compound  space group  case  theory  result
Zr2Nb2Ta4SiGe3  I4mm  +0.8% uniaxial strain along [001]  DFT-r2SCAN  volume 17.9 Å³ per atom
Sc₄AuCu₂Ga  R-3m  -  DFT-HSE06  lowest optical phonon at the zone centre (negative if imaginary) 54.47 cm⁻¹